{"compound": "6H-SiC", "space_group": "P63mc", "method": "DFT (PBEsol)", "density [g/cm³]": 3.204, "mean distance to the nearest neighbour [Å]": 1.889, "lattice constant a [Å]": 3.084, "lattice constant c [Å]": 15.13, "shortest distance from Si to another atom [Å]": 1.888, "experiment": "density 3.22 g/cm³ (6H, ceramic, hot pressed, 92% 6H with minor other polytypes, minimal porosity), a = 3.08, c = 15.11 Å (α, hexagonal, 300 K)"}